Calculated properties

* ordered Si0.25Ge0.75 (P3m1, #156), +0.75% (0001) biaxial strain: GFN1-xTB (tight binding) strain energy E_s 1.243 meV atom⁻¹, average in-plane stress (tensile positive) 1.114 GPa
* BaCu2O2 (I4_1/amd, #141): DFT-PBE softest optical mode frequency at q = 0 (negative if unstable) 54.65 cm^-1, mean electronic dielectric constant ε_∞ 5.842, directionally averaged long-wavelength refractive index 2.417
* zinc metastannate (R3c, #161): DFT-PBE (remark: doubtful) static k value 17.6
* V13Co3 (P4/mmm, #123): MACE-MPA-0 (machine-learned potential) c44 60.86 GPa, Poisson's ratio (Voigt–Reuss–Hill average) 0.360, longitudinal wave velocity of the polycrystalline aggregate 6.503 km s⁻¹, isotropic aggregate V_S 3.041 km s⁻¹, Debye temperature from elastic constants 436.0 K